Formula  Symmetry  Case  Functional  Remark  Result
Ti2NbIn  No. 63  (001) slab, 9.4 Å thick film  PET-OMat-S (machine-learned potential)  -  γ_surf 1.66 J m-2
Hf4Ti4C5  R3m  Mo substituting for Ti (3-fold site), 6.25% Mo  HISS  doubtful: the average over energy may be far from the value at the Fermi level itself, and can even change the other way  DOS within ~0.4 eV of EF 0.272 states/eV per atom